Calculations on Na2Cd2F7 in Cmmm with DFT (r2SCAN) yield a net magnetic moment μ of 0.09 μB per atom.

With DFT (r2SCAN), we obtain for Cs$_{2}$PbTa$_{6}$Cl$_{18}$ in R$\bar{3}$, no. 148 a 5p-projected electron count per Cs site in the occupied bands of 6.0, a DOS-weighted average of E − E$_{VBM}$ over occupied Cs 5p states of -8.68 eV, a 6s-projected electron count per Pb site in the occupied bands of 2.0, a DOS-weighted average of E − E$_{VBM}$ over occupied Pb 6s states of -7.84 eV, a 6p-projected electron count per Pb site in the occupied bands of 1.2 and a 5d-projected electron count per Ta site in the occupied bands of 3.5.

Calculations on Zr$_{2}$AlSn in P2$_{1}$/m, no. 11 with DFT (r2SCAN) yield an interband part of Im ε(ω) at a photon energy of 0.5 eV of 27, an interband part of Im ε(ω) at a photon energy of 0.75 eV of 28, an interband part of Im ε(ω) at a photon energy of 1 eV of 23, an interband part of Im ε(ω) at a photon energy of 1.25 eV of 21, an interband part of Im ε(ω) at a photon energy of 1.5 eV of 20 and an interband part of Im ε(ω) at a photon energy of 2 eV of 18.

With DFT (r2SCAN), we obtain for BaCaAu$_{2}$In$_{2}$ in P$\bar{3}$m1, no. 164 a 5p-projected electron count per Ba site in the occupied bands of 6.0, an occupied Ba 5p band center relative to the Fermi level of -14.02 eV, a 5d-projected electron count per Au site in the occupied bands of 9.7, an occupied Au 5d band center relative to the Fermi level of -4.57 eV, a 5s-projected electron count per In site in the occupied bands of 1.6 and an occupied In 5s band center relative to the Fermi level of -5.40 eV.

With DFT (r2SCAN), we obtain for Mg$_{14}$ZnSi in P$\bar{6}$m2, no. 187 an avg. Bader vol. (Mg) of 11.8 Å^3, an avg. Bader vol. (Zn) of 41.1 Å^3 and an avg. Bader vol. (Si) of 49.2 Å^3.

Calculations on KSrMn$_{2}$Br$_{8}$ in P$\bar{3}$, no. 147 with hybrid DFT (HSE06) yield a calculated band gap in one spin channel of 5.68 eV.

Calculations on the 189Os Mössbauer spectrum of C$_{9}$H$_{6}$O$_{3}$OsTe in P2$_{1}$/c, no. 14 with r2SCAN+rVV10 yield an Os IS (vs. 189Ir source) of -0.22 mm/s.

With DFT (r2SCAN), we obtain for Ca$_{4}$HgCdPb$_{2}$ in R$\bar{3}$m, no. 166 an interband part of Im ε(ω) at a photon energy of 0.5 eV of 122, an interband part of Im ε(ω) at a photon energy of 0.75 eV of 49, an interband part of Im ε(ω) at a photon energy of 1 eV of 70, an interband part of Im ε(ω) at a photon energy of 1.25 eV of 41, an interband part of Im ε(ω) at a photon energy of 1.5 eV of 23 and an interband part of Im ε(ω) at a photon energy of 2 eV of 11.

Calculations on C$_{26}$H$_{20}$O$_{4}$ in P$\bar{1}$, no. 2 with r2SCAN+rVV10 yield an average C Bader charge of 0.14 e, an average H Bader charge of 0.06 e and an average O Bader charge of -1.19 e.

With DFT (r2SCAN), we obtain for EuSi$_{2}$ in P6/mmm, no. 191 a closest Si–Si contact distance of 2.34 Å and a shortest Eu–Si bond length of 3.17 Å.

With DFT (r2SCAN), we obtain for PdAuS$_{2}$ in R$\bar{3}$m, no. 166 an interband part of Im ε(ω) at a photon energy of 0.5 eV of 35, an interband part of Im ε(ω) at a photon energy of 0.75 eV of 10, an interband part of Im ε(ω) at a photon energy of 1 eV of 2.8, an interband part of Im ε(ω) at a photon energy of 1.25 eV of 2.5, an interband part of Im ε(ω) at a photon energy of 1.5 eV of 8.3 and an interband part of Im ε(ω) at a photon energy of 2 eV of 14.

With hybrid DFT (HSE06), we obtain for BaSr$_{3}$Sb$_{2}$O in I4mm, no. 107 a calculated smallest direct gap of 1.34 eV, a calculated band gap with SOC of 1.13 eV and a calculated direct band gap with SOC of 1.13 eV.